| Crystal | Space group | Theory | Result |
|---|---|---|---|
| monoclinic YCoFeO<sub>5</sub> | P2<sub>1</sub>/c | r2SCAN+U | zz component of the Y electric-field-gradient tensor in its principal axis system 5.12 ×10²¹ V/m²; asymmetry parameter η of the Y EFG tensor 0.72; zz component of the Co electric-field-gradient tensor in its principal axis system -15.4 ×10²¹ V/m²; asymmetry parameter η of the Co EFG tensor 0.25; Co quadrupolar coupling magnitude 156 MHz; highest zero-field quadrupole resonance frequency of the Co nuclei 33.2 MHz |
| La4Bi3Se | P2/c | r2SCAN+rVV10 | DOS at E<sub>F</sub> 0.33 per eV per atom |
| YbMg2RuH8 | P-3m1 | r2SCAN | ΔH<sub>f</sub> -0.46 eV atom⁻¹ |
| triclinic MnVCl<sub>6</sub> | P1 | r2SCAN+U+rVV10 | mean local plus induced spin moment per Mn atom 4 μB; mean local plus induced spin moment per V atom 2 μB |